Computed values

- (110) chalcopyrite CuInS2 surface, 7.8 Å film: PBE theoretical band gap 0.76 eV; vs measured: bulk CuInS2 (chalcopyrite, I-42d): band gap = 1.53 eV (300 K)
- (110) Ti2CuAl surface (No. 47), 6.9 Å film: LDA work function 4.50 eV
- WSeTe (No. 164), two-dimensional crystal, 2 layers: LDA electron affinity 3.49 eV
- DyCoSi (No. 62): SevenNet-l3i5 (machine-learned potential) formation energy -0.75 eV per atom